With r2SCAN+U, we obtain for Sr2CoGe2O7 (#113) an n-type DOS effective mass of 0.43 m₀, a conduction-band effective DOS at 300 K of 7.1e+18 cm⁻³, an energy of the next same-spin conduction band above the lowest conduction band of 1.51 eV, a hole effective mass mp* of 26 m₀, a density of states effective mass of holes of 15 m₀ and a valence-band effective DOS at 300 K of 1.5e+21 cm⁻³. With r2SCAN, we obtain for ordered K0.5Na0.5TlO (#8) an n-type DOS effective mass of 0.69 m₀, a conduction-band effective DOS at 300 K of 1.4e+19 cm⁻³, an energy separation to the next conduction band of 1.48 eV, a hole effective mass mp* of 1.6 m₀, a density of states effective mass of holes of 2.6 m₀ and a valence-band effective DOS at 300 K of 1.1e+20 cm⁻³. With r2SCAN+rVV10, we obtain for ordered Rb1.5Li0.5CuCl4 (#12) an n-type DOS effective mass of 4.6 m₀, a conduction-band effective DOS at 300 K of 2.5e+20 cm⁻³, an energy of the next same-spin conduction band above the lowest conduction band of 0.00 eV, a hole effective mass mp* of 2.0 m₀, a density of states effective mass of holes of 5.9 m₀ and a valence-band effective DOS at 300 K of 3.6e+20 cm⁻³. With r2SCAN+U, we obtain for Be2CoCl6 (C2/c) an n-type DOS effective mass of 26 m₀, a conduction-band effective DOS at 300 K of 3.4e+21 cm⁻³, an energy of the next same-spin conduction band above the lowest conduction band of 0.05 eV, a hole effective mass mp* of 5.5 m₀, a density of states effective mass of holes of 6.7 m₀ and a valence-band effective DOS at 300 K of 4.3e+20 cm⁻³. Calculations on Na3Ba2UO6 (#12) with r2SCAN+U yield an n-type DOS effective mass of 2.5 m₀, a conduction-band effective DOS at 300 K of 9.8e+19 cm⁻³, an energy of the next same-spin conduction band above the lowest conduction band of 0.33 eV, an energy distance to the bottom of the conduction band of opposite spin of 0.17 eV, a density of states effective mass of holes of 19 m₀ and a valence-band effective DOS at 300 K of 2e+21 cm⁻³. With r2SCAN+rVV10, we obtain for KAgBiCl6 (C2) an n-type DOS effective mass of 6.2 m₀, a conduction-band effective DOS at 300 K of 3.8e+20 cm⁻³, an energy of the next same-spin conduction band above the lowest conduction band of 3.43 eV, a hole effective mass mp* of 16 m₀, a density of states effective mass of holes of 11 m₀ and a valence-band effective DOS at 300 K of 9.1e+20 cm⁻³. With r2SCAN, we obtain for SmSF (#129) an n-type DOS effective mass of 0.44 m₀, a conduction-band effective DOS at 300 K of 7.3e+18 cm⁻³, an energy separation to the next conduction band of 1.69 eV, a hole effective mass mp* of 0.64 m₀, a density of states effective mass of holes of 1.8 m₀ and a valence-band effective DOS at 300 K of 6.3e+19 cm⁻³. With r2SCAN, we obtain for YZr2F11 (#72) an n-type DOS effective mass of 5.0 m₀, a conduction-band effective DOS at 300 K of 2.8e+20 cm⁻³, an energy separation to the next conduction band of 0.06 eV, a hole effective mass mp* of 9.5 m₀, a density of states effective mass of holes of 9.9 m₀ and a valence-band effective DOS at 300 K of 7.9e+20 cm⁻³.